DFT results

Crystal, Symmetry, Case, Theory, Remark, Result
Ga interstitial in a-InGaZnO₄, -, Fermi level at mid-gap, r2SCAN+rVV10 on r2SCAN geometries, not checked against measurements; a learned potential made the glass, energetically favoured charge state 3 e
Ru interstitial in a-MgSiO₃, -, Fermi level at mid-gap, r2SCAN+rVV10 on r2SCAN geometries, not checked against measurements; a learned potential made the glass, energetically favoured charge state 1 e
Ba interstitial in a-SiO₂, -, Fermi level at mid-gap, PBEsol on r2SCAN geometries, not checked against measurements; a learned potential made the glass, energetically favoured charge state 2 e
Na interstitial in a-TiSi₂O₆, -, Fermi level at mid-gap, r2SCAN+rVV10 on r2SCAN geometries, not checked against measurements; a learned potential made the glass, energetically favoured charge state 1 e
one La atom incorporated in the a-SiC:H network with 42% H, -, Fermi level at mid-gap, PBEsol on r2SCAN geometries, not checked against measurements; the glass is a bond-switching model, energetically favoured charge state 1 e
one extra Cu atom in a BPSG network with three B and two P to every 14 Si, -, Fermi level at mid-gap, r2SCAN+rVV10 on r2SCAN geometries, not checked against measurements; the glass is a bond-switching model, energetically favoured charge state 1 e
Ge, "Fd3̄m, No. 227", "B replacing Ge at a full screw dislocation, Burgers vector 1/2⟨110⟩, line along ⟨110⟩, core structure: glide set, reconstructed with a double period, one defect per 16.1 Å of line", HSE06 on r2SCAN geometries, not checked against measurements; an electronic state is unsure, "most stable charge state at the dislocation core with the Fermi level 48% of the way up the gap -1 e; ground-state charge of the defect in bulk material away from the dislocation, Fermi level 48% of the gap above the valence band edge -1 e"
SiC, "P6₃mc, No. 186", "interstitial H at the Si core of the Frank partial of vacancy type, 4H polytype, Burgers vector 1/4[0001], line along ⟨11-20⟩, fault plane (0001), lowest core structure found, one defect per 12.3 Å of line", HSE06 on r2SCAN geometries, not checked against measurements, "equilibrium charge state q at the dislocation core for EF = E_VBM + Eg/2 1 e; thermodynamically stable defect charge state in bulk, midgap Fermi level 1 e; charge transition level ε(+1/0) at the dislocation core, relative to the bulk VBM 1.67 eV; charge transition level ε(0/-1) at the dislocation core, relative to the bulk VBM 1.81 eV; +1/-1 charge-state transition energy in the bulk crystal, away from the dislocation, referenced to the bulk valence band edge 1.77 eV"
an extra Na atom in amorphous LaAlO3, -, Fermi level at mid-gap, DD-PBE0 on r2SCAN geometries, not checked against measurements; a learned potential made the glass, energetically favoured charge state 1 e
an extra K atom in organosilicate glass (SiCOH) with one methyl group to three Si, -, Fermi level at mid-gap, PBEsol on r2SCAN geometries, not checked against measurements; the glass is a bond-switching model, energetically favoured charge state 1 e
Cu interstitial in a-HfAl₂O₅, -, Fermi level at mid-gap, r2SCAN+rVV10 on r2SCAN geometries, not checked against measurements; a learned potential made the glass, energetically favoured charge state 1 e
Be interstitial in a-SiO₂, -, Fermi level at mid-gap, DD-PBE0 on r2SCAN geometries, not checked against measurements; a learned potential made the glass; no lower charge was tried, energetically favoured charge state 2 e
InP, "F4̄3m, No. 216", "Si_In substitutional defect at a 30° Shockley partial with P core, Burgers vector 1/6⟨112⟩, line along ⟨110⟩, glide plane (111), core structure: glide set, with its core atoms paired along the line, one defect per 16.7 Å of line", HSE06 on r2SCAN geometries, not checked against measurements, "equilibrium charge state q at the dislocation core for EF = E_VBM + Eg/2 1 e; thermodynamically stable defect charge state in bulk, midgap Fermi level 1 e"
interstitial Ru atom in phosphosilicate glass with P/Si ratio 1/8, -, Fermi level at mid-gap, r2SCAN meta-GGA, not checked against measurements; the glass is a bond-switching model, energetically favoured charge state 0.00 e
an extra Tl atom in amorphous Si3N4, -, Fermi level at mid-gap, DD-PBE0 on r2SCAN geometries, not checked against measurements; a learned potential made the glass; the guest binds to a flaw of the glass in some cells, energetically favoured charge state 1 e
one excess Cu atom in hydrogenated a-Si with 10% H, -, Fermi level at mid-gap, r2SCAN meta-GGA, not checked against measurements; a learned potential made the glass, energetically favoured charge state 1 e